Calculated properties

WHf2TiO8 (#21) / r²SCAN (remark: doubtful: it includes the strain energy of another functional's geometry) / formation energy referenced to the C222 phases of WTi3O8 and WHf3O8 -40.56 meV/atom